Computed values

* SrLi [P4/mmm]: WC (remark: doubtful: it includes the strain energy of another functional's geometry) enthalpy of mixing ΔH_mix with respect to pure Fm-3m strontium and Fm-3m lithium 21.34 meV per atom